formula  symmetry  method  computed onset above band gap [eV]  onset of direct absorption at 10 per μm [eV]  direct absorption at 589 nm [per μm]  efficiency of an ideal solar cell 0.5 μm thick by direct absorption [%]
orthorhombic AuYSrSe3  Cmcm  r2SCAN+rVV10 shifted to the HSE06 gap  0.14  3.15  0.62  18.5